First-principles data

At the HSE06 level, a (001)-oriented surface of FeSi-type RhSi (thickness t = 9.4 Å) shows a calculated band gap of 0.00 eV.